Calculated properties

When Pd4NiAuIn6 (I4/mmm) is calculated with HSE06, the ΔEf is -0.52 eV/atom.